DFT results

Calculations on an unsupported 5-cation-layer HfO₂ (101) slab cleaved from the tetragonal P42/nmc phase (orientation given for a 3.6 × 3.6 × 5.2 Å bulk cell, excess oxygen bound as peroxide, 1 O per 45 Å² cell on each surface) with LDA on r2SCAN+rVV10 geometries (remark: not checked against measurements; the bare film is only metastable) yield a ΔE_rxn for bare film + O₂ → surface peroxide, per O added (negative if exothermic) of -0.545 eV.
With r2SCAN+rVV10, we obtain for a free-standing (001) film of 6 cation layers cut from polar orthorhombic (Pca21) Hf0.5Zr0.5O2 (polar axis c, Hf and Zr in alternate planes, 1×2 cell, with 3 × (F⁻ added on the positive face and O replaced by F on the negative face) per 53 Å² cell) (remark: not checked against measurements; includes the effect of the field from its faces' net charge; it may have no barrier to the lower form; rough, as the bare film leaves this phase; only metastable) a reaction energy ΔEr of the bare film with HF, releasing H₂O, per pair of charges placed on the faces (negative if exothermic) of -2.439 eV.
With r2SCAN+rVV10, we obtain for a free-standing (011) film of 8 cation layers cut from polar orthorhombic (Pca21) ZrO2 (polar axis c, with 1 × (F⁻ added on the positive face and H⁺ added on the negative face) per 38 Å² cell) (remark: not checked against measurements; the bare film is only metastable) an E_ads per charge pair put on the faces of the bare film by taking up HF (negative if favourable) of -3.418 eV.